First-principles data

Q: What does r2SCAN give for the F–Zr antisite pair in tetragonal zirconium tetrafluoride (charge: 0) (remark: ends as another defect, in which an exchanged atom lies far from the site that it was given)?
A: The ΔE for site exchange of a nearby atom pair is 6.89 eV.

Q: What does r2SCAN give for the Cu–Pb antisite pair in Hf5CuPb3 [No. 193] (charge: 0)?
A: The ΔE for site exchange of a nearby atom pair is 1.25 eV.

Q: What does r2SCAN give for the C–Ta antisite pair in Ta2C (tantalum hemicarbide) [No. 58] (charge: 0) (remark: ends as another defect, in which an exchanged atom lies far from the site that it was given)?
A: The ΔE for site exchange of a nearby atom pair is 14.77 eV.

Q: What does r²SCAN+rVV10 give for Bi and S on each other's sites in bismuthinite (Bi2S3) [Pnma] (charge: 0)?
A: The ΔE for site exchange of a nearby atom pair is 3.18 eV.

Q: What does r2SCAN give for the Cu–Si antisite pair in ScCuSi [No. 189] (charge: 0)?
A: The ΔE for site exchange of a nearby atom pair is 1.39 eV.

Q: What does r2SCAN give for Mn and Si on each other's sites in MnSiN2 [Pna21] (charge: 0)?
A: The ΔE for site exchange of a nearby atom pair is 2.67 eV.

Task: estimate the r2SCAN result for the Be–Zn antisite pair in Zn4BeS5 [No. 119] (charge: 0).
Answer: ΔE for site exchange of a nearby atom pair -0.17 eV

Task: estimate the r2SCAN result for Al and Zr on each other's sites in ZrAl8C7 [R-3m] (charge: 0).
Answer: ΔE for site exchange of a nearby atom pair 2.62 eV

Task: estimate the r2SCAN result for the Sn–Ti antisite pair in Ti3Sn2O10 [No. 35] (charge: 0).
Answer: ΔE for site exchange of a nearby atom pair -0.20 eV

Q: What does r2SCAN give for Sb and Si on each other's sites in NbSiSb [P4/nmm] (charge: 0)?
A: The ΔE for site exchange of a nearby atom pair is 1.48 eV.

Task: estimate the r2SCAN result for the Ga–Ta antisite pair in Ta3Ga2 [No. 127] (charge: 0).
Answer: ΔE for site exchange of a nearby atom pair 4.42 eV

Q: What does r2SCAN give for Cr and Ni on each other's sites in NiCr2S4 [C2/m] (charge: 0)?
A: The ΔE for site exchange of a nearby atom pair is 0.42 eV.